{"formula": "ordered Hf0.5Zr0.5O2", "sg": "Pc, no. 7", "case": "nearest-neighbor Sr(Hf)–V(O) pair, polar orthorhombic phase, Hf and Zr in alternate (001) planes, charge +1, spin 1/2, on the O site with 2 Hf and 1 Zr at a mean 2.11 Å, about C1 symmetry, nucleus: Hf with 7 O at 2.09 to 2.23 Å, 3.81 Å from the atom with the most spin", "xc": "DD-PBE0 on HSE06 geometries", "remark": "this charge is never the stable one; the isotropic part lacks core polarization", "A_iso(¹⁷⁷Hf) [MHz]": -10.6, "¹⁷⁷Hf dipolar HFC A_dip (A∥ = A_iso + 2A_dip) [MHz]": 1.16}
{"formula": "HfO2", "sg": "Pca2_1, no. 29", "case": "nearest-neighbor La(Hf)–Zr(Hf) pair, charge 0, spin 1/2, about C1 symmetry, nucleus: Hf with 7 O at 2.03 to 2.26 Å, 4.01 Å from the atom with the most spin", "xc": "PBEsol on HSE06 geometries", "remark": "a lower, rearranged state exists; the electron may be partly the host's own; the isotropic part lacks core polarization", "A_iso(¹⁷⁷Hf) [MHz]": 6.92, "¹⁷⁷Hf dipolar HFC A_dip (A∥ = A_iso + 2A_dip) [MHz]": 5.23}
{"formula": "zinc-blende GaAs", "sg": "F-43m, no. 216", "case": "Hf(Ga) center, charge 0, spin 1/2, about D2 symmetry, nucleus: Hf with 4 As at 2.58 to 2.59 Å, part of the defect and with the most spin", "xc": "DD-PBE0 on HSE06 geometries", "remark": "hardly checked against measurements for such a metal; the orbital term is left out, and may be large; the isotropic part lacks core polarization", "A_iso(¹⁷⁷Hf) [MHz]": 8.69, "¹⁷⁷Hf dipolar HFC A_dip (A∥ = A_iso + 2A_dip) [MHz]": 9.25}
{"formula": "corundum (Al2O3)", "case": "nearest-neighbor Ca(Al)–Hf(Al) pair, charge +2, spin 1, about C1 symmetry, nucleus: Hf with 6 O at 2.00 to 2.08 Å, part of the defect, 5.36 Å from the atom with the most spin", "xc": "r2SCAN on HSE06 geometries", "remark": "the isotropic part lacks core polarization", "A_iso(¹⁷⁷Hf) [MHz]": -0.37, "¹⁷⁷Hf dipolar HFC A_dip (A∥ = A_iso + 2A_dip) [MHz]": 0.02}